{"formula": "titanium disilicide (001) [Fddd] with a chromium aluminum carbide (0001) overlayer, fit 2", "xc": "r2SCAN+rVV10", "ideal work of separation [J m⁻²]": 5.64, "minimum atom–atom distance between film and substrate [Å]": 2.46, "contact potential difference [eV]": 1.17}
{"formula": "lithium arsenide (0001)/tungsten diselenide (0001) heterojunction", "xc": "r2SCAN+rVV10 with HSE06 band edges", "valence band step from WSe2 to Li3As [eV]": 0.973, "conduction band step from WSe2 to Li3As [eV]": 0.639}
{"formula": "Al0.625In0.375Sb/Ga0.4375In0.5625Sb heterojunction, strained to In0.9375Ga0.0625Sb (001)", "xc": "HSE06 + spin-orbit coupling", "remark": "a layer has next to no gap", "conduction band step from Al0.625In0.375Sb to Ga0.4375In0.5625Sb [eV]": -0.706, "valence band step from Ga0.4375In0.5625Sb to Al0.625In0.375Sb [eV]": -0.249, "calculated E_g(Al0.625In0.375Sb) [eV]": 0.852, "calculated E_g(Ga0.4375In0.5625Sb) [eV]": -0.102}
{"formula": "silver hexafluoroantimonate (100) with a cubic niobium nitride (100) overlayer", "xc": "r2SCAN+rVV10", "remark": "this method failed a lab check: work of separation", "ideal work of separation [J m⁻²]": 2.26}
{"formula": "monoclinic BaGeS3", "sg": "#14", "xc": "r2SCAN+rVV10", "magnetic moment [μB/atom]": 0.00}
{"formula": "cadmium telluride (110) with a Pd3Te2(010) overlayer", "xc": "r2SCAN+rVV10", "minimum atom–atom distance between film and substrate [Å]": 2.67, "interface dipole (ID) [eV]": 0.0578}
{"formula": "AlInP2(100) [zincblende (110)] with a titanium carbide (100) overlayer", "xc": "r2SCAN+rVV10", "minimum atom–atom distance between film and substrate [Å]": 1.81, "interface dipole (ID) [eV]": 0.132}
{"formula": "Ti3InC2 MAX phase", "xc": "r2SCAN meta-GGA", "volume per atom [Å³/atom]": 13.4}
{"formula": "hexagonal MgTaN2", "sg": "#194", "case": "partner: Cu(111), face: (1 0 0)", "xc": "a learned potential, on a structure that it relaxed and DFT didn't", "interfacial work of adhesion to (111)-oriented copper, with both relaxation and energies from an ML potential rather than DFT [J m⁻²]": 1.10}
{"formula": "SrZn2As2(0001) with a Ru7B3(0001) overlayer", "xc": "r2SCAN+rVV10", "remark": "this method failed a lab check: work of separation", "ideal work of separation [J m⁻²]": 2.79}
{"formula": "Zn3La on amorphous SiO2", "xc": "r2SCAN meta-GGA", "remark": "a learned potential made the glass", "effective metal work function [eV]": 3.26, "work function Φ of the detached electrode [eV]": 2.55, "unrelaxed work of separation [J m⁻²]": 1.63}
{"formula": "R-3m SrSn2As2(0001) on P4/mmm TaRu(101)", "xc": "r2SCAN+rVV10", "ideal work of separation [J m⁻²]": 1.76, "minimum atom–atom distance between film and substrate [Å]": 2.50, "contact potential difference [eV]": -0.763}
{"formula": "SnS on MoSSe", "xc": "r2SCAN+rVV10 with HSE06 band edges", "conduction band step from MoSSe to SnS [eV]": 0.610}
{"formula": "film of thallium(0001) on rutile-type silica(100)", "xc": "r2SCAN+rVV10 with HSE06 band edges", "Schottky barrier Φ_n [eV]": 1.89}
{"formula": "silver iodide (110) with a tantalum carbide (100) overlayer", "xc": "r2SCAN+rVV10", "minimum atom–atom distance between film and substrate [Å]": 2.21, "interface dipole (ID) [eV]": -0.805}
{"formula": "molybdenum(110) with a dimolybdenum boride (001) overlayer", "xc": "r2SCAN+rVV10", "ideal work of separation [J m⁻²]": 5.96, "minimum atom–atom distance between film and substrate [Å]": 2.21, "contact potential difference [eV]": 0.332}
{"formula": "boron subphosphide (0001) with a tungsten diselenide (0001) overlayer", "xc": "r2SCAN+rVV10", "ideal work of separation [J m⁻²]": 0.592, "minimum atom–atom distance between film and substrate [Å]": 2.28, "interface dipole (ID) [eV]": -0.260}
{"formula": "GaSb0.625As0.375/In0.0625Ga0.9375As0.4375Sb0.5625 heterojunction, strained to GaSb (001)", "xc": "HSE06 + spin-orbit coupling", "conduction band step from GaSb0.625As0.375 to In0.0625Ga0.9375As0.4375Sb0.5625 [eV]": -0.0517, "valence band step from In0.0625Ga0.9375As0.4375Sb0.5625 to GaSb0.625As0.375 [eV]": 0.0468, "calculated E_g(GaSb0.625As0.375) [eV]": 0.254, "calculated E_g(In0.0625Ga0.9375As0.4375Sb0.5625) [eV]": 0.249}
{"formula": "Ba2TiSi2O8(100) with a calcium titanate (010) overlayer", "xc": "r2SCAN+rVV10", "ideal work of separation [J m⁻²]": 0.890, "minimum atom–atom distance between film and substrate [Å]": 1.95, "interface dipole (ID) [eV]": 1.20}
{"formula": "polar orthorhombic zirconia(210) with a calcium metaniobate (100) overlayer", "xc": "r2SCAN+rVV10", "ideal work of separation [J m⁻²]": 1.79, "minimum atom–atom distance between film and substrate [Å]": 2.15, "interface dipole (ID) [eV]": -3.52}
{"formula": "Ge0.5Si0.5/Ge0.1875Si0.8125 heterojunction, strained to Si (001)", "xc": "HSE06 + spin-orbit coupling", "conduction band step from Ge0.5Si0.5 to Ge0.1875Si0.8125 [eV]": -0.124, "valence band step from Ge0.1875Si0.8125 to Ge0.5Si0.5 [eV]": 0.324, "calculated E_g(Ge0.5Si0.5) [eV]": 0.781, "calculated E_g(Ge0.1875Si0.8125) [eV]": 0.980}
{"formula": "tetragonal CoZn3", "sg": "#139", "xc": "r2SCAN meta-GGA", "volume per atom [Å³/atom]": 12.7}
{"formula": "vertical tellurium dioxide/bismuth oxybromide heterostructure of monolayers", "xc": "r2SCAN+rVV10 with HSE06 band edges", "conduction band step from BiOBr to TeO2 [eV]": 1.91}
{"formula": "P4/mmm TiAlN2(110) [rock salt (100)] on I-42m V3S(110)", "xc": "r2SCAN+rVV10", "ideal work of separation [J m⁻²]": 2.09, "minimum atom–atom distance between film and substrate [Å]": 1.99, "contact potential difference [eV]": -0.996}
{"formula": "molybdenum disilicide (001) with an Y4C5(110) overlayer", "xc": "r2SCAN+rVV10", "ideal work of separation [J m⁻²]": 2.38, "minimum atom–atom distance between film and substrate [Å]": 1.89, "contact potential difference [eV]": -0.981}
{"formula": "cuprous oxide (110) with a cubic copper(I) iodide (110) overlayer, fit 2", "xc": "r2SCAN+rVV10", "minimum atom–atom distance between film and substrate [Å]": 1.88}
{"formula": "P63/mmc Ti2AlC(0001) on P-3m1 MgBr2(0001)", "xc": "r2SCAN+rVV10", "minimum atom–atom distance between film and substrate [Å]": 3.69, "interface dipole (ID) [eV]": 0.400}
{"formula": "Fm-3m BaF2(110) on P3121 B2O3(01-11)", "xc": "r2SCAN+rVV10 with HSE06 band edges", "valence band step from B2O3 to BaF2 [eV]": -0.175, "conduction band step from B2O3 to BaF2 [eV]": 0.145}
{"formula": "yttrium oxyfluoride (0001) with a VRh3(100) overlayer", "xc": "r2SCAN+rVV10", "remark": "this method failed a lab check: work of separation", "ideal work of separation [J m⁻²]": 0.754}
{"formula": "P4/nmm LaOF(100) on P42/mnm SnO2(100)", "xc": "r2SCAN+rVV10", "ideal work of separation [J m⁻²]": 0.798, "minimum atom–atom distance between film and substrate [Å]": 2.04, "interface dipole (ID) [eV]": -2.98}
{"formula": "film of lanthanum monoselenide (100) on magnesium tungstate (010)", "xc": "r2SCAN+rVV10 with HSE06 band edges", "remark": "this method failed a lab check: a barrier's change between two metals on one substrate", "Schottky barrier Φ_n [eV]": 0.403, "Schottky barrier Φ_p [eV]": 4.41}
{"formula": "tetragonal Rh3Ir", "sg": "#139", "case": "partner: sapphire(0001), face: (0 0 1)", "xc": "r2SCAN meta-GGA", "work of adhesion on sapphire(0001) (r2SCAN) [J m⁻²]": 1.23, "wetting ratio on sapphire(0001) (r2SCAN)": 0.22}